- [MoOF3(H2O)2](aq) + HF(aq) = [MoOF3(HF)(H2O)](aq) + H2O: ωB97M-V/SMD//B3LYP-D4 with no outer waters (remark: not checked against measurements, and ωB97M-V/SMD's mean absolute error on binding constants is 8.1 log units) log10 equilibrium constant (25 °C) -5.0, ΔG°_rxn(25 °C) 28.3 kJ/mol